We ran r2SCAN+D3(BJ) on Ca2OS5Ti2 [Fmm2] (remark: doubtful: it includes the strain energy of another functional's geometry) and found that its enthalpy of mixing ΔH_mix from the I4/mcm end members CaTiO3 and CaTiS3 is 55.11 meV/atom.